[r2SCAN+rVV10] MgSb4Se7 (P-3m1), (10-14) facet: surface energy = 0.43 J/m²
[r2SCAN] Nb3AlC2 (P63/mmc): density = 6.79 g/cm³, energy above competing phases = 0 meV/atom, cohesive energy = 6.99 eV/atom, states at Fermi level = 0.24 per eV per atom
[r2SCAN] Cr2F5 (C2/c): density = 3.71 g/cm³, energy above competing phases = 28 meV/atom, cohesive energy = 4.55 eV/atom
[r2SCAN+rVV10] Mg2Zn3SeS4 (I-4m2): magnetic moment = 0.00 μB per atom
[an independent-particle absorption spectrum (r2SCAN, shifted to HSE06's gap)] SrZrO3 (Pnma): computed height of the onset of absorption above the band gap = 0.18 eV, birefringence at 589 nm = 0.010, refractive index at 589 nm = 2.02
[r2SCAN] CdCN2 (R-3m): electronic permittivity = 4.14, lowest optical vibration at Γ = 195 cm⁻¹, highest vibration at Γ, with the longitudinal shift = 2222 cm⁻¹, mean frequency of the polar vibrations = 209 cm⁻¹
[r2SCAN+rVV10] Pb4GeTeS4 (R3m): magnetic moment = 0.00 μB per atom
[r2SCAN+rVV10] Al2Te3 (Cc): density = 4.55 g/cm³, energy above competing phases = 5 meV/atom, cohesive energy = 3.52 eV/atom; vs experimental value: Al2Te3 (phase not stated): density = 4.54 g/cm³, cohesive energy = 3.36 eV per atom (heats of formation)